Computed values

formula	case	theory	remark	result
Si(100)-(2×1):H with one H on each dimer atom	etch step (*O)(*Si)(*SiH)SiF + HF(g) → (*O)(*SiH)SiF2 + *SiH (HF breaking the Si-Si back bond; O inserted in one of its back bonds), 1.18 nm² supercell	r²SCAN+rVV10	-	zero-point correction to the activation barrier (from the adsorbed state) -0.11 eV; zero-point correction to the transition-state energy (relative to the separated reactants) -0.03 eV; zero-point correction to the adsorption energy before reaction 0.07 eV; zero-point correction to the reaction energy (from the separated reactants to the product) 0.04 eV
NH2/NH-terminated β-Si3N4(0001) (6.0 and 6.0 nm⁻², respectively)	etch step (*N)2(*NH)Si(NH2) + HI(g) → (*N)2(*NH)SiI + NH3(g) (HI replacing NH2), 1.50 nm² supercell	r²SCAN+rVV10	the saddle covers only a later part of the step; the saddle may be that of another motion	zero-point correction to the activation barrier (from the start of the path) -0.04 eV; zero-point correction to the transition-state energy (relative to the separated reactants) 0.15 eV
Si0.5Ge0.5(100)-(2×1):H (one H per dimer atom)	etch step (*Si)2SiF2 + HF(g) + H2O(g) → (*Si)SiF3 + *SiH + H2O(g) (HF breaking the Si-Si back bond, with H2O as the proton's relay; once the site has reacted with 1 HF), scission of the 2.35 Å bond at the Si center initially coordinated by F (1.60 Å), F (1.61 Å), Si (2.34 Å) and Si (2.35 Å), 1.22 nm² cell	r²SCAN+rVV10	one random arrangement of the alloy	zero-point correction to the activation barrier (from the adsorbed state) -0.04 eV; zero-point correction to the transition-state energy (relative to the separated reactants) 0.12 eV; zero-point correction to the co-adsorption energy of both molecules before reaction 0.16 eV; zero-point correction to the reaction energy (from the separated reactants to the separated products) 0.03 eV
hydroxylated (101) surface of α-cristobalite SiO2, 4.9 OH nm⁻², all single silanols	reaction O-Ru(C5H5)* + H2O → O-Ru(OH)* + CpH (co-reactant's ligand exchange; following O-H* + RuCp2 → O-Ru(C5H5)* + CpH; the grafted Ru is bonded to one O and one OH of the surface), 1.63 nm² supercell	r²SCAN+rVV10	-	zero-point correction to the activation barrier (from the adsorbed state) -0.19 eV; zero-point correction to the transition-state energy (relative to the separated reactants) -0.07 eV; zero-point correction to the adsorption energy before reaction 0.12 eV; zero-point correction to the reaction energy (from the separated reactants to the separated products) 0.02 eV
H-terminated Ge(110)	reaction SiH4(g) + H* → SiH3* + H2(g) (exchange with a surface group; the molecule's Si atom gives one of its own H atoms to the leaving group, and takes the surface's) at a surface Ge atom, 1.36 nm² supercell	r²SCAN+rVV10	-	zero-point correction to the activation barrier (from the adsorbed state) -0.12 eV; zero-point correction to the transition-state energy (relative to the separated reactants) -0.09 eV; zero-point correction to the adsorption energy before reaction 0.03 eV; zero-point correction to the reaction energy (from the separated reactants to the separated products) -0.09 eV
bare Mo(110)	reaction SiCl4 → SiCl3* + Cl* (dissociative adsorption), 1.12 nm² cell	r²SCAN+rVV10	-	zero-point correction to the activation barrier (from the adsorbed state) -0.01 eV; zero-point correction to the transition-state energy (relative to the separated reactants) -0.01 eV; zero-point correction to the adsorption energy before reaction 0.01 eV
otherwise H-covered 4H-SiC(000-1)	reaction C2H2(g) → C2H2* (addition to dangling bonds; one C atom bonds to the bare site) at a bare C atom, neighbouring C site occupied by H, cell area 0.98 nm²	r²SCAN+rVV10	-	zero-point correction to the activation barrier (from the adsorbed state) -0.02 eV; zero-point correction to the transition-state energy (relative to the separated reactants) 0.00 eV; zero-point correction to the adsorption energy before reaction 0.02 eV; zero-point correction to the reaction energy (from the separated reactants to the product) 0.09 eV